Computed values

Compound  Space group  System  Functional  Remark  Electron effective mass m* [m0]  measured
GaAlSc2O6  Cm  at a pressure of 12 GPa  DFT (PBEsol)  -  0.65  -
W4SSe7  P3m1  uniaxially strained by -3% along [11-20], zero transverse strain  GFN1-xTB (tight binding)  doubtful  0.61  -
TaNbO5  Pm  -  DFT (r2SCAN)  doubtful  0.59  -
Y3Si6N11  P4bm  at a pressure of 1.5 GPa  DFT (PBE)  doubtful  2.08  -
AlInMgO4  R3m  at a pressure of 6 GPa  RPBE  -  0.33  -
Mg4ZrSnO8  P2/m  -  LAK  -  0.54  -
AlInPAs  Pm  under uniaxial strain of -1.5% in the [010] direction  DFT (PBEsol)  -  0.09  -
Al3In2Sc2N7  R3m  -3% biaxial strain parallel to (0001), zero out-of-plane strain  DFT (r2SCAN)  -  0.55  -
AlGa2Y2N5  R3m  -  DFT (LDA)  -  0.27  -
Zr3HfO8  P-43m  -  DFT (PBEsol)  -  1.19  -
Ba3AsPO8  R3m  under uniaxial strain of +3% in the [0001] direction  DFT (PBE)  -  0.50  -
tetragonal zirconium oxide  -  under uniaxial strain of +1% in the [110] direction  DFT (LDA)  -  0.75  -
TlYOSe  Pmm2  +0.8% biaxial strain parallel to (010)  DFT (PBEsol)  -  0.45  -
PbSrHf2O6  P4/mmm  on the lattice of BaSrHf2O6  DFT (r2SCAN)  doubtful  0.83  -
AgLi7O4  P-43m  -  PBE+D2  -  0.57  -
AlGa5N6  R3  under uniaxial strain of +1% in the [0001] direction  r2SCAN+D3(BJ)  -  0.21  -
GeSi2O6  C2  -  DFT (r2SCAN)  -  0.52  -
C  Fd-3m  -1.5% biaxial strain in the (001) plane, other dimensions held  PBEsol+D3  -  0.39  unstrained C (diamond, Fd-3m): electron mass = 0.386 m_e (single crystal, conductivity, time-resolved cyclotron resonance)
BiSn2ScO6  Imm2  -4.5% biaxial strain parallel to (001), zero out-of-plane strain  DFT (PBE)  -  0.71  -
AlBNAs  P3m1  -  DFT (LDA)  -  0.27  -
SbScSe2Te  R3m  -  optB88-vdW  -  0.54  -
ZrSc2BaO6  R32  -  PBE+U+D3(BJ)-ATM  -  0.70  -
magnesiochromite (magnesium chromite)  -  under uniaxial strain of -2.4% in the [111] direction  DFT (PBEsol)  not the ground state  0.98  -
AlYLa2O6  P4/mmm  -  AM05  -  0.61  -